With r2SCAN+rVV10 shifted to the HSE06 gap, we obtain for KBa4As3O in I4/mcm an ordinary refractive index at 589 nm of 2.97 and a refractive index at 589 nm for light polarized along c of 2.91. Calculations on MoTiSr₂O₆ in #12 with r2SCAN+U shifted to the HSE06 gap yield a principal index of refraction at λ = 589 nm with vibration direction 8° from c of 2.59, a refractive index at 589 nm for light polarized along b of 2.66 and a refractive index (589 nm, nearly ⊥ bc plane) of 2.86.